DFT results

pristine Cu(100), ordered monolayer of the sulfonic acid C10H5F17O3S (R-SO3H → RSO3* + ½ H2, R = 1H,1H,2H,2H-perfluorodecyl), packing density 2.25 molecules/nm², 1 per supercell; rev-vdW-DF2; number of gauche bonds in the tails 0 per cell; mean number of bonds to the surface 4 per molecule; mean bond length from the molecule's O to the surface's Cu 2.21 Å
pristine Al(111), ordered monolayer of the carboxylic acid C9H18O2 (R-COOH → RCOO* + ½ H2, R = octyl), packing density 4.15 molecules/nm², 2 per supercell; rev-vdW-DF2; number of gauche bonds in the tails 0 per cell; mean number of bonds to the surface 2 per molecule; mean bond length from the molecule's O to the surface's Al 1.92 Å
pristine (110) surface of rutile TiO$_{2}$, ordered monolayer of the thiol C10H5F17S (R-SH → RS* + H*, R = 1H,1H,2H,2H-perfluorodecyl, H* on a surface anion), packing density 2.61 molecules/nm², 1 per supercell; rev-vdW-DF2 (remark: sensitive to the slab's thickness); number of gauche bonds in the tails 0 per cell; mean number of bonds to the surface 1 per molecule; bond length from the molecule's S to the surface's Ti 2.42 Å
(001) face of bare monoclinic WO$_{3}$, ordered monolayer of the phosphonic acid C11H26NO3P (R-PO(OH)2 → RPO3H* + H*, R = 11-aminoundecyl, H* on a surface anion), packing density 3.69 molecules/nm², 2 per supercell; rev-vdW-DF2 (remark: protons moved, so the layer isn't quite the equation's product); number of gauche bonds in the tails 0 per cell; mean number of bonds to the surface 1 per molecule; mean bond length from the molecule's O to the surface's W 2.21 Å
pristine Re(0001), ordered monolayer of the thiol C18H38S (R-SH → RS* + ½ H2, R = octadecyl), packing density 3.81 molecules/nm², 1 per supercell; rev-vdW-DF2; number of gauche bonds in the tails 0 per cell; mean number of bonds to the surface 3 per molecule; mean bond length from the molecule's S to the surface's Re 2.46 Å
pristine (10$\bar{1}$0) face of GaN, ordered monolayer of the phosphonic acid C11H25O4P (R-PO(OH)2 → RPO3H* + H*, R = 11-hydroxyundecyl, H* on a surface anion), packing density 2.43 molecules/nm², 2 per supercell; rev-vdW-DF2 (remark: protons moved, so the layer isn't quite the equation's product); number of gauche bonds in the tails 3 per cell; mean number of bonds to the surface 2 per molecule; mean bond length from the molecule's O to the surface's Ga 1.85 Å
pristine (110) surface of rutile SnO$_{2}$, ordered monolayer of the carboxylic acid C13H23F3O2 (R-COOH → RCOO* + H*, R = 12,12,12-trifluorododecyl, H* on a surface anion), packing density 4.66 molecules/nm², 2 per supercell; rev-vdW-DF2 (remark: sensitive to the slab's thickness; not every molecule is bonded to the surface; protons moved, so the layer isn't quite the equation's product); number of gauche bonds in the tails 0 per cell; mean number of bonds to the surface 1 per molecule; mean bond length from the molecule's O to the surface's Sn 2.17 Å
pristine Rh(111), ordered monolayer of the alcohol C18H38O (R-OH → RO* + ½ H2, R = octadecyl), packing density 4.02 molecules/nm², 1 per supercell; rev-vdW-DF2; number of gauche bonds in the tails 0 per cell; mean number of bonds to the surface 3 per molecule; mean bond length from the molecule's O to the surface's Rh 2.14 Å
(001) face of bare monoclinic ZrO$_{2}$, ordered monolayer of the phosphonic acid C12H27O3P (R-PO(OH)2 → RPO3H* + H*, R = dodecyl, H* on a surface anion), packing density 3.73 molecules/nm², 1 per supercell; rev-vdW-DF2 (remark: includes a rearrangement of the surface); number of gauche bonds in the tails 0 per cell; mean number of bonds to the surface 3 per molecule; mean bond length from the molecule's O to the surface's Zr 2.32 Å
pristine (100) face of TiN, ordered monolayer of the thiol C11H22S (R-SH → RS* + ½ H2, R = undec-10-enyl), packing density 3.2 molecules/nm², 2 per supercell; rev-vdW-DF2; number of gauche bonds in the tails 0 per cell; mean number of bonds to the surface 2 per molecule; mean bond length from the molecule's S to the surface's Ti 2.63 Å
pristine (110) surface of rutile GeO$_{2}$, ordered monolayer of the carboxylic acid C9H18O2 (R-COOH → RCOO* + H*, R = octyl, H* on a surface anion), packing density 4.2 molecules/nm², 3 per supercell; rev-vdW-DF2 (remark: sensitive to the slab's thickness; protons moved, so the layer isn't quite the equation's product); number of gauche bonds in the tails 0 per cell; mean number of bonds to the surface 1.33 per molecule; mean bond length from the molecule's O to the surface's Ge 2.01 Å
pristine Ta(110), ordered monolayer of the alkyne C14H26 (R-C≡CH → RCC* + ½ H2, R = dodecyl), packing density 3.72 molecules/nm², 2 per supercell; rev-vdW-DF2; number of gauche bonds in the tails 0 per cell; mean number of bonds to the surface 6 per molecule; mean bond length from the molecule's C to the surface's Ta 2.23 Å
hydroxylated α-Al2O3(0001), with 15.3 bridging OH per nm², ordered monolayer of the silanetriol C11H24O3Si (O-H* + R-Si(OH)3 → O-Si(OH)2R* + H2O, R = undec-10-enyl), 3.41 molecules per nm², 2 per cell; rev-vdW-DF2 (remark: the silanes aren't cross-linked); number of gauche bonds in the tails 1 per cell; mean number of bonds to the surface 1 per molecule; mean bond length from the molecule's Si to the surface's O 1.67 Å
bare Pt(111), ordered monolayer of the amine C18H39N (R-NH2 → RNH2*, R = octadecyl), 4.28 molecules per nm², 2 per cell; rev-vdW-DF2; number of gauche bonds in the tails 0 per cell; mean number of bonds to the surface 1 per molecule; mean bond length from the molecule's N to the surface's Pt 2.17 Å
unpassivated (010) face of β-Ga$_{2}$O$_{3}$, ordered monolayer of the phosphonic acid C18H39O3P (R-PO(OH)2 → RPO3H* + H*, R = octadecyl, H* on a surface anion), packing density 4.37 molecules/nm², 3 per supercell; rev-vdW-DF2 (remark: protons moved, so the layer isn't quite the equation's product); number of gauche bonds in the tails 0 per cell; mean number of bonds to the surface 1.67 per molecule; mean bond length from the molecule's O to the surface's Ga 1.98 Å
hydroxylated m-HfO$_{2}$($\bar{1}$11) with 2.3 μ1-OH and 2.3 bridging OH per nm², ordered monolayer of the silanetriol C4H12O3Si (O-H* + R-Si(OH)3 → O-Si(OH)2R* + H2O, R = butyl), packing density 4.58 molecules/nm², 2 per supercell; rev-vdW-DF2 (remark: the silanes aren't cross-linked); number of gauche bonds in the tails 0 per cell; mean number of bonds to the surface 2 per molecule; mean bond length from the molecule's Si to the surface's O 1.65 Å; mean bond length from the molecule's O to the surface's Hf 2.30 Å